Within rev-vdW-DF2, subsurface F_i beneath Al/Co-terminated CoAl(110) (fluorine overlayer of 10.3 atoms/nm² (7 per cell), most loosely bound atom at its most stable interstitial site 2.15–4.3 Å deep, others left adsorbed) is found to have a height of F above the clean surface's top atoms of -2.31 Å, a distance from F to the nearest Co of 1.91 Å, a distance from F to the nearest Al of 1.93 Å, a distance from F to the nearest other F of the layer of 4.20 Å and a Bader charge of F of -0.99 e.
F(ads) on the Si-terminated (110) face of Mo3Si (least strongly bound atom of the F adlayer (4.4 nm⁻², 3 per cell), lowest-energy site, other adatoms remaining on the surface) was studied in rev-vdW-DF2, where its height of F above the clean surface's top atoms equals 1.74 Å, its distance from F to the nearest Si equals 1.64 Å, its distance from F to the nearest other F of the layer equals 3.68 Å and its Bader charge of F equals -0.84 e.
ε-TaN(10-11), N termination, with F in a subsurface interstitial site (F adlayer at 4.8 at./nm² (4 at./cell), most weakly held atom buried at its energetically preferred site no more than 2.15 Å down, rest of the layer still on the surface) was studied in rev-vdW-DF2 (remark: metastable, as a structure with a displaced host atom lies lower), where its height of F above the clean surface's top atoms equals -2.10 Å, its distance from F to the nearest Ta equals 2.07 Å, its distance from F to the nearest N equals 2.33 Å, its distance from F to the nearest other F of the layer equals 4.15 Å and its Bader charge of F equals -0.75 e.
atomic F on the Al-terminated NiAl(100) surface (the most weakly bound atom of an adsorbed layer of 10.6 F atoms/nm² (7 per cell), with the others left on the surface, most stable site) was studied in rev-vdW-DF2 (remark: metastable, as a structure with a displaced host atom lies lower), where its height of F above the clean surface's top atoms equals 1.71 Å, its distance from F to the nearest Al equals 1.69 Å, its distance from F to the nearest other F of the layer equals 3.09 Å and its Bader charge of F equals -0.84 e.
the transition state of fluorine in-diffusion at the (100) surface of molybdenum (F coverage 1.3 atoms/nm², between the most stable subsurface sites at depths of up to 2.15 Å and 2.15–4.3 Å) was studied in rev-vdW-DF2, where its height of F above the clean surface's top atoms equals -4.11 Å, its distance from F to the nearest Mo equals 2.00 Å and its Bader charge of F equals -0.81 e.